Crystal, Symmetry, Functional, Magnetic moment per atom [μ_B/atom]
Mg3CuO4, "Pm-3m, no. 221", HSE06 hybrid DFT, 0.0
V2FeAg3O8, "C2/c, no. 15", HSE06 hybrid DFT, 0.0